DFT results

[MACE-MPA-0 (machine-learned potential)] MgO [F-43m]: formation energy = -2.74 eV per atom [measured: MgO (Fm-3m): formation enthalpy -602 kJ/mol (298 K)]
[DFT-PBE] CaMn2Al9 [P6/mmm]: formation energy = -0.21 eV per atom
[PET-OMat-S (machine-learned potential)] CoCrS2Br2, sheet: formation energy = -0.63 eV per atom
[DFT-PBEsol] HfVSi4 [Amm2]: formation energy = -0.50 eV per atom
[DFT-PBE] Sr4Te3Se [Pm-3m]: formation energy = -1.80 eV per atom
[DFT-PBE] MgSiO3 [R32]: formation energy = -2.58 eV per atom [measured: Mg2Si2O6 (enstatite, Pbca): formation enthalpy -3089.4 kJ/mol (298 K)]
[PBE+D3(BJ)] VHfSSe3 [P3m1], moments aligned ferromagnetically: formation energy = -1.05 eV per atom
[PET-OMat-S (machine-learned potential)] Mo4AlSe8 [F-43m], F-43m before relaxation: formation energy = -0.65 eV per atom